At the r²SCAN level, a S–O defect pair (S_O–O_i) in α-quartz SiO2 in P3221 (charge +1, C1 symmetry, atom: the defect's O, with 1 S and 1 Si as neighbours) shows a S–O–Si bond angle of 118 deg.
According to r2SCAN+rVV10, (cyclopentadienyl)tris(dimethylamido)hafnium adsorbed on a full inhibitor layer of butanoic acid (bound by nPrCOOH + NH2* → C4H7O2* + NH3; 4.3 per nm²), less one molecule per cell, on amorphous Si3N4 with 4.3 NH2 and 4.3 NH per nm² (1.16 nm² cell) (remark: not checked against measurements; one patch of a glass that a learned potential made; the slab has a lower form) has an adsorption energy of the intact molecule, negative when bound of -0.88 eV.
At the one-shot HSE06 on r2SCAN+rVV10 orbitals and geometries level, a substrate-free Hf0.5Zr0.5O2 film 5 cation layers thick, cut parallel to the (111) plane of the monoclinic P21/c crystal (49 Å² in-plane cell with alternate Hf and Zr layers, 2 O removed and 2 NH substituted at each of the two surfaces) (remark: this method missed its lab check; sensitive to the arrangement of H; the k-mesh can miss a band edge) shows an IP (bulk VBM, average of both sides) of 7.04 eV.
At the r2SCAN+rVV10 level, initially bare Ru(0001), after adsorbing 5.3 H per nm² (0.76 nm² cell) (remark: this method missed its lab check on level shifts) shows an electron work function of 5.11 eV and a ΔWF vs. unmodified surface of 0.04 eV.
According to HSE06 on r2SCAN geometries, an O atom (bonded to 1 Ga and 3 Zn; 2.89 Å from the defect) at an O vacancy holding two H (charge +2; as one H on metal and a hydroxyl; the missing O was bonded to 3 Zn; nearest metals Zn at 1.8 Å, Zn at 2.2 Å, Zn at 2.5 Å, Zn at 3.2 Å and In at 3.7 Å) in InGaZnO4 quenched into the amorphous state at 270 K ps⁻¹ (remark: such values missed their lab check; a learned potential made the glass; the sign means little, as η is near 1) has a ¹⁷O quadrupole coupling C_Q (eQV_zz/h) of -3.70 MHz.
At the ωB97M-V without VV10//ωB97X-D3(BJ) level, gaseous HfCl4(PMe3) (name: tetrachloro(trimethylphosphine)hafnium) (remark: not checked against measurements) shows a mean static electronic polarizability volume α′ of 23.7 Å^3.
At the GGA-PBEsol level, the [1-11] step on the (110) surface of cubic AlNi in Pm-3m (non-reconstructed (3 2 -1) vicinal slab, 1 ML step height, 5.8 Å terrace width) shows a decrease in step formation energy per step period upon structural relaxation of 120 meV, an excess broken bonds over the flat terrace per repeat unit of the step edge (bond length ≤ 2.98 Å) of 4, a repeat distance along the step of 4.96 angstrom and a step height of 2.02 angstrom.
According to r2SCAN+rVV10, a C atom (bonded to 3 H and C) of intact adsorbed EtOH on clean GaN(10-10) (surface coverage 1.01 nm⁻²) (remark: at best metastable, as a reacted form is lower) has a r(C-H) of 1.09 angstrom, a d(C–C) of 1.51 angstrom and a Δz above the uppermost heavy atom of the adsorbate-free surface of 3.1 angstrom.
At the r2SCAN+rVV10 level, HF/Si0.5Ge0.5(100) with OH bonded to the dimer Si and H bonded to the dimer Ge, alternating from side to side along the row (non-dissociative adsorption, θ = 0.82 nm⁻²) (remark: one random arrangement of the alloy) shows a net atoms-in-molecules (Bader) charge on the adsorbate of -0.06 e and a vacuum energy level shift on adsorption of 0.08 eV.
At the optB88-vdW//rev-vdW-DF2 level, Al(C2H5)2I(a) → Al(C2H5)2(a) + I(a) on the Al-terminated (110) face of Al3Ti (remark: the same calculation in rev-vdW-DF2 missed its lab check) shows an activation energy from the adsorbed reactant of 0.06 eV and an E_TS − E(gas-phase reactant) of -1.34 eV.
According to RPBE//rev-vdW-DF2, the dissociation step *Al(CH3)2Cl → *Al(CH3)Cl + *CH3 on the (321) facet of Mo (remark: this method puts whole depositions too far uphill) has a ΔE of reaction with adsorbates at infinite separation of -0.68 eV.
At the binary-encounter-Bethe (BEB) theory on Hartree-Fock orbitals with an ωB97M-V threshold level, gaseous ScCl2(SH) (name: dichloro(sulfanyl)scandium) (remark: not checked against measurements; Hartree-Fock's electronic state may differ from DFT's) shows a Maxwellian electron-impact ionization rate coefficient at T_e = 2 eV of 2.8e-16 m³/s, a Maxwellian electron-impact ionization rate coefficient at T_e = 3 eV of 2.6e-15 m³/s, a Maxwellian electron-impact ionization rate coefficient at T_e = 5 eV of 1.8e-14 m³/s and a Maxwellian electron-impact ionization rate coefficient at T_e = 10 eV of 9.6e-14 m³/s.
At the CCSD(T)//ωB97X-D3(BJ) level, the gas-phase dissociative electron attachment e⁻ + AlH2(tBu) → AlH2 + tBu⁻ (remark: not checked against measurements) shows a thermochemical threshold E_th(0 K) of 2.96 eV.
According to ωB97M-V/SMD//B3LYP-D4, the aqueous cleavage of the Ti-N bond of Ti(OH)3-NH2 (a cluster model of the oxidised surface of a nitride of Ti) by HO2⁻ (keeping its O-O bond) (pathway with the entering group first bound to the metal, at 1 M etchant with 3 more explicit waters) (remark: this method missed its lab check; includes the metal's uptake of water; the metal may hold too few waters) has an electronic energy of the entrance-channel complex relative to the separated-reactant asymptote of -110.2 kJ/mol, an electronic energy of the first transition state (Ti-O bond formation) relative to the separated reactants of -66.1 kJ/mol, a ΔE_el of the intermediate vs. separated reactants (scissile bond intact, new non-aqua ligand on the metal) of -116.3 kJ/mol, a TS2 electronic energy (Ti-N bond breaks, vs. free reactants) of -80.1 kJ/mol and an electronic energy of the product complex relative to the isolated reactants of -129.2 kJ/mol.
According to PBEsol ΔSCF on r2SCAN+rVV10 geometries, a Cl atom (in HCl, which has no bond to the surface; bonded to H) of reacted PCl3 (split into Cl2P (on O) and HCl (with H from the slab, with no bond to the surface)) on a-Al2O3 functionalized with OH at 7.2 groups/nm² (surface coverage 0.90 nm⁻²) (remark: its lab check passed, but had no case like this; one small patch, and a learned potential made the glass; the surface is metastable, as it has a lower form; other products may be lower) has a Cl 2p3/2 binding energy (referenced to the vacuum level of the adsorbate-free surface, calibrated to one measured line) of 205.93 eV.
At the scalar-relativistic MP2 level, a pair of neutral Ca and W atoms in vacuum (lowest-energy state found, zero impact parameter, as a function of c.m. collision energy) (remark: not checked against measurements) shows an apsis of the collision at 300 eV of 0.840 angstrom and an apsis of the collision at 1000 eV of 0.611 angstrom.
At the rev-vdW-DF2 level, H/Al(111) (hydrogen coverage of 2.0 nm⁻², most stable position) (remark: this method missed its lab check on pure metals) shows a hydrogen adsorption energy E_ads referenced to gas-phase 1/2 H2 (negative values are exothermic) of 0.23 eV.
According to rev-vdW-DF2, the sublimation 1/2 Ti2(C6H15NSi)2(NMe2)4(s) → TiC10H27N3Si(g) (C6H15NSi has SMILES CC(C)(C)[Si](C)(C)[N-2]) (molecular solid, P21/c, 2 f.u. per primitive cell) (remark: this method missed its lab check on differences between like compounds; probably too high, as the crystal has no thermal expansion or disorder) has a S_gas − S_solid at 298 K and 1 bar of 265 J/(mol K).
According to HSE, Ti on La's site in hexagonal La2O3 in P-3m1 has a nearest-neighbour Ti–O distance, charge state -2 of 1.94 angstrom, an off-center displacement of Ti (charge state -2) of 0.92 angstrom, a nearest-neighbour Ti–O distance, charge state -4 of 1.98 angstrom, an off-center displacement of Ti (charge state -4) of 0.45 angstrom, a nearest-neighbour Ti–O distance, charge state -5 of 1.97 angstrom and an off-center displacement of Ti (charge state -5) of 0.48 angstrom.
At the r2SCAN+rVV10 level, the etch step *IrO + *O → IrO2(g) (the Ir is an adatom, and takes O from the terrace) on Ir(111) with a terrace O coverage of 3.9 nm⁻² (lateral cell area of 1.02 nm²) shows a QTAIM charge of the reacting O atom in the transition state of -0.77 e.
According to RPBE//rev-vdW-DF2, an adlayer of SiCl on Rh(111) (1.01 nm² cell) (remark: at best metastable in rev-vdW-DF2; may be far too high, as forms that rebuild the surface were set aside) has a mean formation energy per adsorbate at 10.9 per nm², referenced to SiH4(g), HCl(g) and H2(g) of -1.28 eV.
According to r²SCAN, a Ga atom (bonded to 4 O; 2.69 Å from the defect) at an O vacancy (charge +2; the missing O was bonded to 1 In, 1 Ga and 1 Zn; nearest metals Zn at 2.3 Å, Ga at 2.7 Å, In at 3.0 Å, In at 3.1 Å and Ga at 3.4 Å) in amorphous phase of In-Ga-Zn-O with 2:1:2 cation stoichiometry (remark: such values missed their lab check; a learned potential made the glass; the sign means little, as η is near 1) has a ⁷¹Ga C_Q of -27.8 MHz and a η (EFG) of 0.91.
At the rev-vdW-DF2//r2SCAN+rVV10 level, the reaction O-H* + Hf(NMe2)4 → O-Hf(NMe2)3* + HNMe2 (Hf(NMe2)4 = tetrakis(dimethylamido)hafnium) at a full inhibitor layer of 1,3-dimethylimidazol-2-ylidene (bound by IMe + H* → C5H9N2*; 0.8 per nm²) on amorphous HfO2 with 6.7 OH per 100 Å² of surface (lateral cell area: 1.19 nm²) (remark: not checked against measurements; crowded by its periodic images; one patch of a glass that a learned potential made) shows an activation energy E_a referenced to the adsorbed state of 0.08 eV.
According to r2SCAN with semicore states, a Zn atom (bonded to 4 O at 1.96 to 2.27 Å) in amorphous In-Zn oxide (In:Zn = 1:1) (defect-free, quenched sample 3) (remark: such values missed their lab check; a learned potential made the glass; the sign means little, as η is near 1) has a ⁶⁷Zn quadrupolar coupling constant C_Q of -21.4 MHz.
At the r2SCAN+rVV10 level, polar orthorhombic Hf0.5Zr0.5O2 (space group Pca2_1) with 6.25% of the cations replaced by La and 3.12% of the anions replaced by F (stress-free, Hf15Zr15La2O62F2 SQS supercell, one configuration) shows an effective coordination number around La of 6.9, an average bond length l_av of La of 2.371 angstrom, an effective coordination number around Hf of 6.7, an average bond length l_av of Hf of 2.136 angstrom, an effective coordination number around Zr of 6.6 and an average bond length l_av of Zr of 2.145 angstrom.
At the ωB97M(2)//PBE0-D3(BJ) level, the gas-phase reaction PMe2(hmds) → PMe2 + hmds (hmds: bis(trimethylsilyl)amido) (remark: not checked against measurements) shows a DH_298 (bond dissociation enthalpy) of 348.8 kJ/mol.
At the HISS level, O_i point defect near the interface of a-SiO2 on a-InGaZnO4 (distance to interface 2 = 1.1 Å, in a-InGaZnO4, CN(In) = 3 at q = +2, CN(Ga) = 1 and CN(Zn) = 2 at q = -2) (remark: one site in one model; the defect moves or rebonds away from this site; not converged with the cell's size; the same calculation in HSE06 missed its lab check) shows a defect level (+2/+1) above E_V of a-InGaZnO4 of 1.08 eV and a defect level (0/-2) above E_V of a-InGaZnO4 of 2.41 eV.
According to DD-PBE0 on HSE06 geometries, a Si–vacancy defect pair (Si_C–V_C) in 4H-SiC in P63mc (4H polytype, charge +1, spin 1/2, on the quasi-cubic site of C and the quasi-cubic site of C, about C1 symmetry, nucleus: Si with 3 C at 1.87 to 1.92 Å and 1 Si at 2.56 Å, 3.3 Å from the atom with the most spin) has a net unpaired spin inside the atomic Voronoi polyhedron of 0.060 electrons.
At the r2SCAN+rVV10 level, the reaction O-H* + AlMe2(OiPr) → O-AlMe(OiPr)* + CH4 (AlMe2(OiPr) = isopropoxodimethylaluminium) on TiN(111), with a full layer of O in the places of the next N, and H on one O in three (0.93 nm² cell) shows a lower bound on the imaginary frequency of the transition state of 1106 cm-1 and a zero-point vibrational energy (ZPVE) correction to the transition-state energy vs separated reactants of -0.06 eV.
At the ωB97M-V//ωB97X-D3(BJ) level, gaseous Ir(acac)3⁻ (anion of: tris(acetylacetonato)iridium) (remark: the ion is at best metastable) shows a ground-state spin multiplicity (2S + 1) of 2.
At the r²SCAN level, an O atom (bonded to 2 In, 1 Ga and 1 Zn; 3.90 Å from the defect) at an O vacancy holding one H (charge -1; as H on metal; the missing O was bonded to 2 In and 1 Ga; nearest metals In at 1.9 Å, In at 2.1 Å, Ga at 2.9 Å, In at 3.1 Å and Ga at 3.2 Å) in amorphous phase of In-Ga-Zn-O with 4:2:3 cation stoichiometry (remark: not checked against measurements; a learned potential made the glass; it may ionize in a larger cell; metals trap two of the electrons, and in HSE06 such forms are almost never as stable as charge +1; includes a lasting rearrangement of the glass; without the cell's charged background, about 0.2 eV higher per unit of positive charge; with the core hole its sign may differ) shows an initial-state oxygen 1s core-electron binding energy minus its mean value in the film without defects of -0.02 eV and an O 1s binding energy shift in the initial-state approximation, relative to the same atom without the defect of 0.06 eV.
At the PBE0-D3(BJ)/SMD//B3LYP-D4 level, the aqueous cleavage of the B-N bond of B(OH)2-NHBH2 (a cluster model of boron nitride) by acid hydrolysis with H3O⁺ (3 extra explicit H2O, [etchant] = 1 M, associative pathway) (remark: this method missed its lab check; probably too high, as the hydronium must stay beside the bond) shows a Gibbs energy change ΔG for forming the prereaction complex from the separated reactants at 25 °C of 28.9 kJ/mol, a Gibbs free energy change at 25 °C from the separated reactants to transition state 1 (B-O bond-forming step) of 67.5 kJ/mol, a Gibbs free energy at 25 °C of adduct intermediate Int1 referenced to the infinitely separated reactants of 65.2 kJ/mol, a ΔG(separated reactants → TS2) at 25 °C (H transfer) of 98.8 kJ/mol, a Gibbs free energy change from the separated reactants to the second intermediate, an adduct, at 25 °C of 70.2 kJ/mol and a relative free energy of the product complex (PC) at 25 °C, with the sum of the isolated reactants set to zero of 4.9 kJ/mol.